Calculated properties

ωB97M-V/SMD//B3LYP-D4 predicts that the first transition state in the aqueous oxidation of the Si-As bond of SiH2(OH)-AsH2 (a cluster model of arsenic-doped silicon) by HO2⁻ (3 further explicit waters, etchant at 1 mol/L, multistep oxidation; at this point: Si-O forms) has a Si-As Wiberg bond order (bond to the leaving group) of 0.95, an intrinsic atomic orbital charge on the central Si of 0.96 e, an intrinsic atomic orbital charge on the leaving As of -0.11 e and a Si-O Wiberg bond order (forming bond) of 0.14.